| Compound | Case | Method | Remark | Defect level (+1/0) above EV of a-In₂O₃ [eV] |
|---|---|---|---|---|
| an O vacancy with added NH near the interface of amorphous HfO2 on amorphous In2O3 | 5.4 Å into the amorphous HfO2 from interface 1 | HISS | one site in one model; a metastable level in HSE06; the same calculation in HSE06 missed its lab check | 1.58 |